DFT results

Crystal & Space group & System & Theory & Result \\
\hline
TiO$_2$ & Pnma & (001) surface plane, 4.5 Å film & PBEsol & mean nearest-neighbour distance 1.852 Å; distance between the top and bottom atomic planes of the slab 3.224 Å; shortest nearest-neighbor distance 1.804 Å \\
theta-Al2Cu & I4/mcm & (100) surface, 11.9 Å film & LDA & mean nearest-neighbour distance 2.461 Å; distance between the top and bottom atomic planes of the slab 10.56 Å; shortest nearest-neighbor distance 2.373 Å \\
TiSb$_2$ & I4/mcm & (101) surface plane, 6.5 Å film & r2SCAN & mean nearest-neighbour distance 2.781 Å; distance between the top and bottom atomic planes of the slab 5.285 Å; shortest nearest-neighbor distance 2.757 Å \\
HfTiO$_4$ & P2$_1$2$_1$2 & (010) surface plane, 10.1 Å film & PBEsol & mean nearest-neighbour distance 1.896 Å; distance between the top and bottom atomic planes of the slab 9.302 Å; shortest nearest-neighbor distance 1.800 Å \\
orthorhombic tridymite (SiO$_2$) & C222$_1$ & (110) surface plane, 8.8 Å film & PBE & mean nearest-neighbour distance 1.613 Å; distance between the top and bottom atomic planes of the slab 6.646 Å; shortest nearest-neighbor distance 1.547 Å \\
Sc4YN5 & C2/m & (100) surface, 18.8 Å film & r2SCAN & mean nearest-neighbour distance 2.168 Å; distance between the top and bottom atomic planes of the slab 17.25 Å; shortest nearest-neighbor distance 2.008 Å \\
WN & P6$_3$mc & (10$\bar{1}$0) surface plane, 5.0 Å film & PBEsol & mean nearest-neighbour distance 1.913 Å; distance between the top and bottom atomic planes of the slab 3.462 Å; shortest nearest-neighbor distance 1.913 Å \\
WMo2 & I4/mmm & (110) surface, 6.7 Å film & r2SCAN & mean nearest-neighbour distance 2.665 Å; distance between the top and bottom atomic planes of the slab 4.345 Å; shortest nearest-neighbor distance 2.650 Å \\
Ga4AlP5 & R3m & (11-20) surface, 5.7 Å film & LDA & mean nearest-neighbour distance 2.319 Å; distance between the top and bottom atomic planes of the slab 4.235 Å; shortest nearest-neighbor distance 2.297 Å \\
bcc In & - & (111) surface plane, 4.3 Å film & PBEsol & mean nearest-neighbour distance 3.227 Å; distance between the top and bottom atomic planes of the slab 3.419 Å; shortest nearest-neighbor distance 3.158 Å \\
columbite-type SnO$_2$ & - & (100) surface plane, 7.2 Å film & PBE & mean nearest-neighbour distance 2.032 Å; distance between the top and bottom atomic planes of the slab 6.977 Å; shortest nearest-neighbor distance 1.984 Å \\
Cr2ICl5 & - & sheet & PBE & mean nearest-neighbour distance 2.403 Å; thickness between the outermost atoms 3.047 Å; a-axis length 6.114 Å; cell parameter along the b axis 10.94 Å; mean separation ⟨d⟩ between chlorine and its 2 closest neighbors 2.368 Å; mean separation ⟨d⟩ between iodine and its 2 closest neighbors 2.701 Å \\